DFT results

| Crystal | Symmetry | System | Functional | Remark | Result |
|---|---|---|---|---|---|
| a free-standing (111) film of 4 cation layers cut from polar orthorhombic (Pca21) HfO2 | - | polar axis c, bare | r²SCAN+rVV10 | not checked against measurements; the k-mesh can miss a band edge | ionisation energy (polarization's positive face) 5.49 eV; ionisation energy (polarization's negative face) 7.26 eV; electron affinity (polarization's positive face) 2.20 eV; electron affinity (polarization's negative face) 3.96 eV; calculated band gap (counting any surface states) 3.29 eV |
| Ru on Zr's site in amorphous Ni50Zr50 | - | mean over sites | r2SCAN | a learned potential made the glass | Bader charge of Ru -1.00 e; Bader volume of Ru 20.4 Å³; magnetic moment of Ru 0.0 μB; distance from Ru to its nearest atom 2.52 Å |
| hydrogen-containing amorphous carbon (36 at.% H, cell formula C96H54) | - | one CO2 molecule, at one cell's bottleneck, in a ring of 21 C atoms, centred 1.52 Å from the nearest atom of the undisturbed glass, closest contact O to H 1.83 Å | transition-state theory on r²SCAN+rVV10 | not checked against measurements; the glass is a bond-switching model; may hold only below about 10^4 Pa; for the intact gas, which may also react with the glass; uncertain by an order of magnitude or more; a real film may be far more permeable | log10 of the permeability in mol/(m s Pa) (that cell's, dilute gas, 25 °C) -49.9 |
| the first transition state in the aqueous oxidation of the Si-Si bond of Si(SiH3)(SnH3)(OH)-SiH3 (a cluster model of SiGeSn) by HO2⁻ | - | 3 further explicit waters, etchant at 1 mol/L, multistep oxidation; at this point: Si-O forms | ωB97M-V/SMD//B3LYP-D4 | - | Si-Si Wiberg bond order (bond to the leaving group) 0.96; intrinsic atomic orbital charge on the central Si 0.45 e; intrinsic atomic orbital charge on the leaving Si 0.38 e |
| H_i near the a-Al2O3/a-SiO2 interface | - | 0.3 Å into the amorphous SiO2 from interface 2, bonded to 1 O at charge +1, bonded to 1 Al at charge -1 | TASK | one site in one model; a metastable level in HSE06; the H stays a proton, with its electrons on the stack's own atoms; the same calculation in HSE06 missed its lab check | transition level above valence band of amorphous Al2O3 (+1/0) 4.46 eV; transition level above valence band of amorphous Al2O3 (0/-1) 1.70 eV |
| Ga-Zn-O in the amorphous phase (Ga:Zn at. ratio 1:5) | - | O atom (bonded to 2 Ga and 1 Zn at 1.80 to 1.96 Å), defect-free, quenched sample 1 | r²SCAN with semicore states | such values missed their lab check; a learned potential made the glass | quadrupole coupling C_Q of ¹⁷O 5.37 MHz |
| NiSi2 | Fm-3m | free-standing 1.55 nm thick (111) film, 15 atomic layers, both faces Si-terminated and cut 0.78 Å above the next Ni layer, 300 K, current along [10-1] | RPBE on rescaled r²SCAN geometries | not checked against measurements | ballistic conductance per width 10.1 G₀/nm; ballistic conductance per cross-sectional area 0.496 ×10¹⁵ S/m²; ratio to the bulk's ballistic conductance per area 0.833; ratio to the bulk's conductivity (at the same constant relaxation time) 0.676 |
| ruthenium incorporated at one Si lattice site 3.2 Å beneath the Mo3Si(110) surface (Si-terminated) | - | - | r²SCAN+rVV10 on rescaled rev-vdW-DF2 geometries | the same calculation in rev-vdW-DF2 missed its lab check on pure metals | substitution energy (Ru taken from solid Ru, Si returned to solid Si) 1.91 eV |
| Hf0.5Zr0.5O2 (Pca2₁) doped with Si at 6.25% of the cation sublattice | - | stress-free, one quasi-random Hf15Zr15Si2O64 cell, uniform polarization reversal through the tetragonal structure | LDA | the same calculation in r2SCAN+rVV10 missed its lab check; the tetragonal structure is distorted; real films switch at far lower fields | intrinsic coercive field from the path's steepest slope (forward) 24.2 MV/cm; intrinsic coercive field from the path's steepest slope (backward) 10.0 MV/cm |
| the gas-phase dissociation BHCl → BCl + H | - | - | r²SCAN-D4//ωB97X-D3(BJ) | not checked against measurements | bond dissociation energy at 0 K 3.01 eV |
| β-ZrF4(100) | - | reaction Zr* + 4 F* + 3 Zn(C2H5)2(g) → Zr vacancy + ZrF(C2H5)3(g) + 3 ZnF(C2H5)(g) at a top Zr atom (originally bonded to 6 F), 1.54 nm² cell | ωB97M-V//r²SCAN+rVV10 | r2SCAN+rVV10 missed its lab check on which materials etch | overall reaction energy per atom removed 7.22 eV |
| aqueous cleavage of the In-O bond of In(OH)2(H2O)-OSn(OH)3 (a cluster model of an oxide of In, Ga, Zn or Sn, such as IGZO or ITO) by HF with H3O⁺ | - | 3 further explicit waters, etchant at 1 mol/L, its parts already together, a path on which the metal first binds the new group | r²SCAN-D4/SMD//B3LYP-D4 | this method missed its lab check; the change with temperature is unreliable; the metal has fewer neighbors than in many solids, so may react far more easily than its film; the metal may hold too few waters; ωB97M-V's barriers on metals are below measured ones; forms with a further bridge, which can be much lower, were left out | log10 of the Eyring rate per bond in s⁻¹ (80 °C, 1 mol/L of preassociated etchant) 5.2 |
| Ta substituting for Al at the Σ5 (310)[001] symmetric tilt grain boundary in CsCl-type NiAl | - | one solute atom per 0.78 nm² | r2SCAN | not checked against measurements | segregation energy from a substitutional site in bulk NiAl (negative if bound) (most stable site) -0.52 eV |
| amorphous InGaZnO4 of low density (5.24 g/cm³) | - | O atom (neighbours Ga at 1.81 Å (which has 3 O), In at 2.15 Å (5 O), In at 2.18 Å (5 O); 2.79 Å from the defect) at an O vacancy (charge +1; the missing O was bonded to 2 Ga and 2 Zn; nearest metals Ga at 1.7 Å, Ga at 1.9 Å, Zn at 2.5 Å, Zn at 3.3 Å and Zn at 3.7 Å) | HSE06 on r²SCAN geometries | not checked against measurements; a learned potential made the glass; this form is never the stable one in HSE06 | isotropic ¹⁷O hyperfine coupling -46.5 MHz; principal ¹⁷O hyperfine value (smallest in size) -35.4 MHz; principal ¹⁷O hyperfine value (middle in size) -35.9 MHz; principal ¹⁷O hyperfine value (largest in size) -68.1 MHz |
| gas-phase reaction Hf(CH3)2Cp2 + Si(OH)(OSiH3)3 → Hf(OSi(OSiH3)3)(CH3)Cp2 + CH4 | - | second reactant: a molecular model of a lone silanol; surface modeled: silica | PW6B95-D3(BJ)//ωB97X-D3(BJ) | not checked against measurements | reaction enthalpy at 298 K -218.7 kJ/mol |
| second intermediate in the aqueous cleavage of the Si-C bond of SiF3-CH3 (a cluster model of a low-k organosilicate) by F⁻ | - | 4 further explicit waters, etchant at 1 mol/L, associative path; at this point: adduct | B3LYP-D4/C-PCM | - | Si-C distance (bond to the leaving group) 1.893 Å; Si-O distance (new bond) 2.037 Å; angle between the new bond and the bond to the leaving group 178 degrees |
| Al2O3/cation-terminated In0.5Ga0.5As(001) | - | In atom (bonded to 3 As at 2.57 to 2.58 Å; 3.1 Å from the defect's centre; 3.7 Å into the In0.5Ga0.5As from the interface) at an As vacancy (charge +1; 1.9 Å into the In0.5Ga0.5As from the interface) in a stack | HSE06 | one small model of the interface; the alloy is an ordered stand-in | intrinsic-atomic-orbital (IAO) charge of In (ground state) 0.37 e |
| gaseous B(NH2) | - | name: amidoboron | ωB97M-V//ωB97X-D3(BJ) | - | ground-state spin multiplicity 1 |
| stepped Rh(211) with one Rh atom at a depth of 0.7 Å replaced by B | - | B relaxes off the site | rev-vdW-DF2 | metastable, as a structure with a displaced host atom lies lower | height of B above the clean surface's top atoms -1.55 Å; displacement of B from the lattice site 1.09 Å; distance from B to the nearest Rh 2.06 Å; Bader charge of B 0.26 e; largest displacement of a host atom 0.10 Å |
| substitutional nitrogen impurity (N_O) in amorphous In-Ga-Zn-O of composition In:Ga:Zn = 2:1:1 | - | charge 0, with N bonded to Ga at 1.86 Å, Ga at 1.90 Å, Zn at 2.04 Å, In at 2.14 Å | r2SCAN | a learned potential made the glass | Bader charge of that N -1.36 e |
| wurtzite gallium(III) nitride | - | point defect Cu_Ga, charge +1, spin 3/2, about C3v symmetry, nucleus: Ga with 4 N at 1.94 to 1.96 Å, 6.37 Å from the atom with the most spin, mean of 6 alike | r²SCAN on HSE06 geometries | the isotropic part lacks core polarization; in a test radical the isotropic part was over 25% off the all-electron value | isotropic ⁶⁹Ga hyperfine coupling a -3.47 MHz; axial ⁶⁹Ga hyperfine coupling b (A∥ = a + 2b) 0.36 MHz |
| 2H-aluminum nitride | - | (H_i + B_Al) complex, charge -1, atom: B with 1 H at 1.22 Å and 3 N at 1.63 to 1.64 Å, part of the defect | r2SCAN | - | Bader charge of B (ground state) 2.08 e |
| amorphous Si2N2O (1.7 NH2/nm², 3.4 OH/nm², 3.4 NH/nm²) | - | reaction N-H* + SnCl4 → N-SnCl3* + HCl, 1.18 nm² cell, gas at 10 Pa | transition-state theory on r²SCAN+rVV10 | this method missed its lab check on sticking probabilities; a higher saddle may lie on the way; an upper limit; its edge-sharing tetrahedra may be unusually reactive; one patch of a glass that a learned potential made; the slab has a lower form | Arrhenius activation energy of the reaction from the adsorbed state (250 °C) 0.77 eV; log10 of the prefactor of the reaction from the adsorbed state in s⁻¹ (250 °C) 13.1; log10 of the rate constant of the reaction from the adsorbed state in s⁻¹ (250 °C) 5.6; log10 of the reaction probability per collision (250 °C) -2.0 |
| NiSi(010) (Pnma, b < a and b < c) with 10.6 Cl atoms per nm² adsorbed on the clean surface | - | reaction HCl(g) → Cl(surface) + 1/2 H2(g), 1.13 nm² cell | r²SCAN+rVV10 | not checked against measurements; a rebuilt layer, which a real surface needn't reach; the starting surface has a lower form | mean reaction energy (from zero up to this coverage) -1.11 eV |